First-principles data

compound & symmetry & system & theory & remark & result \\
\hline
millerite (NiS) & - & (11-20) face, 4.7 Å film & PBEsol & - & density of electronic states g(E) within roughly 0.2 eV on either side of the Fermi level 0.738 states/eV per atom \\
Na2PdAs2 (100) surface & Cmcm, no. 63 & 9.0 Å film & PBE & - & electron work function 3.5 eV \\
ZrTa4C5 & C2/m, no. 12 & neutral tantalum vacancy (site 2 of 2), 30-atom cell & PBE & - & density of electronic states g(E) within roughly 0.4 eV on either side of the Fermi level 0.282 states/eV per atom \\
Mg2Cd4Se3Te3 & P3m1 & Ga substituting for Cd (site 2 of 4), 1 in 12 & PBEsol & doubtful: the moment doesn't fit the electron count, so bands are partly filled on this k-mesh & net spin magnetization integrated over the cell 0.589 μB; largest local spin magnetic moment μ_spin 0.112 μB \\
WGeSi & I4mm & (110) surface, 9.2 Å film & LDA & - & density of electronic states g(E) within roughly 0.2 eV on either side of the Fermi level 0.598 states/eV per atom \\
NiAl & R-3m, no. 166 & - & r2SCAN & - & density of electronic states g(E) within roughly 0.2 eV on either side of the Fermi level 0.386 states/eV per atom; mean Fermi velocity ⟨v_F⟩ 6.569 10⁵ m/s \\
SiO2 & Fddd, no. 70 & neutral silicon vacancy, 36-atom cell & r2SCAN & - & net spin magnetization integrated over the cell 4 μB; largest local spin magnetic moment μ_spin 0.849 μB \\
Zr3GeO8 & I-42m & - & PBE0@PBE & - & calculated electronic band gap 6.8 eV \\
Nb2Mo4IrPt & Pm, no. 6 & neutral niobium vacancy (site 1 of 2), 32-atom cell & LDA & - & density of electronic states g(E) within roughly 0.4 eV on either side of the Fermi level 0.974 states/eV per atom \\
Zn2PI & R3m, no. 160 & 2D slab, 1 layer & HSE06+D3(BJ) & - & calculated direct gap E_g,dir 2.052 eV \\
ordered HfS0.5Se1.5 & P-3m1, no. 164 & - & PET-OMat-S+D3(BJ) (machine-learned potential) & - & volume 24 A^3/atom \\
Lu2Pd2In & P4/mbm & (100) surface, 7.6 Å film & PBEsol & - & γ_surf 1.5 J/m^2 \\
2H-NbS2 & - & 2D slab, 2 layers & PBE+D3(BJ) & - & cleaving energy 0.5 J/m^2 \\
Ag3PS4 (100) surface & Pmn21, no. 31 & 7.5 Å film & PBEsol & - & electron affinity (EA) 3.6 eV \\
NiCuZn2 & Pmmm, no. 47 & substitutional iron impurity at the nickel site, under -2.4% of biaxial strain in the (010) plane ({001} on the underlying tetragonal axes), 1 in 8 & PBE & - & ΔE_sub 0.8 eV \\
PbSnSTe & R3m & neutral Sn-on-S antisite, 28-atom cell, from the pure elements & PBEsol & doubtful & E_f 1.7 eV \\
CuZn2As2O8 & P-1 & (001) surface, 12.6 Å film & r2SCAN+D3(BJ) & doubtful: it includes the strain energy of another functional's geometry & γ_surf 0.5 J/m^2 \\
LiNO3 & R-3c & Co substituting for Li, 1 in 8 & LAK & doubtful: it includes the strain energy of another functional's geometry & ΔE_sub 3.0 eV \\
VSi2 & - & film with its surfaces parallel to the (0001) planes, about 11 Å thick & PBEsol & doubtful & unit-cell edge length a 4.526 Å; b lattice parameter 7.839 Å; mean nearest-neighbour distance 2.471 Å; thickness d from the bottommost to the topmost atom 8.577 Å \\
InGaAlAs3 & P1, no. 1 & - & PBEsol & - & calculated widest DOS gap near the Fermi level E_F 0.301 eV; calculated energy gap between occupied and unoccupied states 0.301 eV \\
wolframite InTaO4 & - & neutral hydrogen interstitial, 24-atom cell & r2SCAN & - & greatest distance moved by any host atom 0.247 Å \\
Nb4S3Se2Te3 & Pm, no. 6 & - & rev-vdW-DF2 & - & ΔE_f -0.8 eV/atom \\
GaAlO3 & Pmn21, no. 31 & - & PBEsol & - & unit-cell edge length a 3.055 Å; b lattice parameter 4.691 Å; unit-cell parameter c 9.853 Å; density ρ 3.403 g/cm³; mean nearest-neighbour distance 1.741 Å; shortest nearest-neighbor distance 1.681 Å \\
BN & - & 2D slab & rVV10 & - & calculated electronic band gap 4.4 eV \\